Calculated properties

We ran transition-state theory on HSE06-D3(BJ)//r2SCAN+rVV10 (no better than guessing on published processes) on the initial uptake of HfCl4 after the inhibitor aniline (100 Pa; a full layer wherever it stays) on wurtzite CoO(0001) with 5.7 bridging OH per nm² (a model of cobalt's native oxide) versus amorphous SiO2 with 4.1 OH per nm² (precursor pressure at the surface 10 Pa) (remark: r2SCAN+rVV10 missed its lab check on sticking probabilities; first steps on ideal surfaces, not a film's selectivity; one patch of a glass that a learned potential made; the slab has a lower form; this approach missed its lab check on selectivity; uptake on oxidised Co may be too high) and found that its log10(rate on oxidised Co / rate on SiO2) at 150 °C is 0.0, its log10(rate on oxidised Co / rate on SiO2) at 250 °C is 0.0 and its log10(rate on oxidised Co / rate on SiO2) at 350 °C is 0.0.